Calculated properties

| Compound | System | Theory | Remark | Result |
|---|---|---|---|---|
| Si(100)-(2×1), with one H on each dimer atom, carrying the product of Mo(PhEt)2 → Mo(PhEt)* + PhEt (with further changes of bonds) | H2 adsorbed, 1.18 nm² cell | r2SCAN+rVV10 | the precursor's own reaction is doubtful | min. d(H···H) between adsorbate and surface 2.35 Å |
| NH-covered TiN(111) with one group on every site that the next nitrogen layer would occupy | (cyclopentadienyl)tris(dimethylamido)hafnium adsorbed, 0.93 nm² cell | r2SCAN+rVV10 | - | min. d(H···H) between adsorbate and surface 2.04 Å; net Bader charge of the adsorbed molecule 0.00 e |